Calculated properties

Within r2SCAN on HSE06 geometries, a defect pair of the Al vacancy and a Cl-on-O substitution in α-aluminium oxide [R$\bar{3}$c] (charge -1, spin 1/2, about C1 symmetry, nucleus: Cl with 3 Al at 2.18 to 2.37 Å, part of the defect, 2.63 Å from the atom with the most spin) is found to have a quadrupole coupling eQVzz/h of ³⁵Cl of 15.3 MHz and a net spin on the atom (in its Voronoi cell) of 0.073 electrons.

Within DD-PBE0 on HSE06 geometries, Cl on C's site next to a vacancy of Si in 4H-SiC [P63mc] (4H polytype, charge +2, spin 3/2, on the hexagonal site of Si and the quasi-cubic site of C, about Cs symmetry, nucleus: Cl with 3 Si at 2.29 to 2.34 Å, part of the defect, 3.04 Å from the atom with the most spin) (remark: a state with opposed spins is lower; the ground state is unsure) is found to have a quadrupole coupling eQVzz/h of ³⁵Cl of 12.1 MHz and a net spin on the atom (in its Voronoi cell) of 0.064 electrons.

Within DD-PBE0 on HSE06 geometries, a Cl-on-As substitution in zinc blende gallium(III) arsenide [F$\bar{4}$3m] (charge +1, spin 1/2, about C3v symmetry, nucleus: Cl with 3 Ga at 2.58 to 2.60 Å, part of the defect, 3.04 Å from the atom with the most spin) (remark: this charge is never the stable one) is found to have a quadrupole coupling eQVzz/h of ³⁵Cl of 21.5 MHz and a net spin on the atom (in its Voronoi cell) of 0.071 electrons.